Calculated properties

Calculations on a Ga atom (in C2H6Ga; bonded to 2 C, and to 2 O of the surface) of the adsorbed product of the step O-H* + GaMe3 → O-GaMe2* + CH4 on hydroxylated rutile SnO2(110), with 4.7 terminal OH and 4.7 bridging OH per nm² (coverage 0.78 per nm²) with r2SCAN ΔSCF on r2SCAN+rVV10 geometries (remark: its lab check passed, but had no case like this; its calibration, in a metal, may not carry over; the product may have lower forms) yield a core-level Ga 2p3/2 binding energy (from the vacuum level of the adsorbate-free surface, calibrated to one measured line) of 1122.27 eV.
Calculations on a substrate-free HfO2 film 5 cation layers thick, cut parallel to the (111) plane of the non-polar Pbcn crystal (Miller indices referred to a 4.9 × 5.7 × 5.2 Å cell, 2 H2O adsorbed per 48 Å² surface cell on each side) with one-shot HSE06 on r2SCAN+rVV10 orbitals and geometries (remark: the same calculation in r2SCAN+rVV10 missed its lab check; it may have no barrier to the lower form; only metastable) yield a surface energy (mean of both faces, relative to the crystal and free H2O at 0 K) of 0.2 J/m2.
With r2SCAN+rVV10, we obtain for HBr on zinc-blende ZnS(110) covered by one H2S per top-layer Zn, one third dissociated to SH + H (0.82 intact molecules per nm²) (remark: at best metastable, as a reacted form is lower in r2SCAN+rVV10) a deformation energy of the surface of 0.08 eV, a deformation energy of the adsorbate of 0.09 eV, an interaction energy of the deformed adsorbate and surface of -0.58 eV, a nonlocal dispersion term of the adsorption energy of -0.14 eV, a zero-point energy change on adsorption of 0.02 eV and a highest harmonic wavenumber of the adsorbate of 1667 cm-1.
With HSE, we obtain for the Ti-on-Si substitutional center near the interface of SiO2 with the polar basal planes of 4H-SiC (SiC side of interface 2 between C-face 4H-SiC(000-1) and SiO2, depth 1.3 Å, site with bonds to 4 C) (remark: one site in one model; includes a wider rearrangement of the stack) an effective correlation energy U (charge +1) of 1.24 eV.
With r2SCAN with semicore states, we obtain for an O atom (bonded to 1 In and 3 Zn at 1.97 to 2.14 Å) in amorphous 1:1:4 indium-gallium-zinc oxide (defect-free, melt-quenched sample 6) (remark: such values missed their lab check; a learned potential made the glass) a quadrupole coupling C_Q of ¹⁷O of -2.10 MHz.
With ωB97M-V/C-PCM//B3LYP-D4, we obtain for oxidation of the SiH3-H Si-H bond by H2O2 in F⁻-containing aqueous solution (3 additional explicit water molecules, 1 M preassociated etchant, stepwise oxidation) (remark: this method missed its lab check; the change with temperature is unreliable) a log10 of the Eyring rate per bond in s⁻¹ (80 °C, 1 mol/L of preassociated etchant) of -5.7.
Calculations on the first transition state in the aqueous cleavage of the B-N bond of B(NH2)2-NHB(NH2)2 (a cluster model of boron nitride) by HF with H3O⁺ (3 further explicit waters, etchant at 1 mol/L, its parts already together, associative path; at this point: B-F forms) with ωB97M-V/SMD//B3LYP-D4 yield a B-N Wiberg bond order (bond to the leaving group) of 0.96, an intrinsic atomic orbital charge on the central B of 0.78 e, an intrinsic atomic orbital charge on the leaving N of -0.82 e and a B-F Wiberg bond order (forming bond) of 0.25.
With PBEsol on r2SCAN+rVV10 geometries, we obtain for a short-circuited Mo(110)/wurtzite Al0.67Sc0.33N(0001)/Mo(110) capacitor (8 cation planes thick, ordered alloy with zigzag chains of the rarer cation, bcc Mo strained to fit the film, abrupt single-domain model, with Al in place of the metal of the electrode's first plane at its top interface, polarized away from the top interface) (remark: not checked against measurements; an electrode reconstructed) an out-of-plane electric field in the film (negative if it opposes the polarization) of 4.0 MV/cm.
Calculations on gaseous Co(CF3)(CO)4 (name: tetracarbonyl(trifluoromethyl)cobalt) with G0W0@ωB97X-D3(BJ)//ωB97X-D3(BJ) (remark: not checked against measurements) yield a binding energy of occupied level 13 (counted from the highest, with levels of like energy grouped) of 19.2 eV, a binding energy of occupied level 14 (counted from the highest, with levels of like energy grouped) of 19.7 eV, a binding energy of occupied level 15 (counted from the highest, with levels of like energy grouped) of 20.5 eV, a binding energy of occupied level 16 (counted from the highest, with levels of like energy grouped) of 22.6 eV, a binding energy of occupied level 17 (counted from the highest, with levels of like energy grouped) of 35.7 eV and a binding energy of occupied level 18 (counted from the highest, with levels of like energy grouped) of 37.2 eV.
With HSE06 on r2SCAN geometries, we obtain for an In atom (bonded to 6 O; 3.31 Å from the defect) at interstitial H (charge +1; as a hydroxyl; nearest metals Ga at 2.5 Å, In at 2.6 Å, In at 2.8 Å, In at 3.1 Å and In at 3.3 Å) in amorphous 3:2:1 indium-gallium-zinc oxide (remark: such values missed their lab check, which had only other elements; a learned potential made the glass; the sign means little, as η is near 1) a quadrupole coupling C_Q of ¹¹⁵In of 240 MHz.
Calculations on gaseous Mo(C2H5)I3 with PBE0-D3(BJ)//ωB97X-D3(BJ) (remark: the singlet is spin-contaminated, so the true gap may be twice this) yield an energy of the singlet relative to the triplet of 34.4 kJ/mol.
Calculations on Cl(i) in AuAl in P21/m (one Au displaced off-site, unit-cell angle β = 92°) with GGA-PBEsol (remark: not checked against measurements; a lower pair with a displaced host atom isn't counted; may depend on the cell's size) yield a formation energy relative to that of Cl's most stable site (extreme Au-rich limit, where a native defect costs no energy) of 1.05 eV, a formation energy relative to that of Cl's most stable site (extreme Al-rich limit, where a native defect costs no energy) of 2.00 eV and a formation energy relative to that of Cl's most stable site (chemical potentials midway between their two extremes) of 1.52 eV.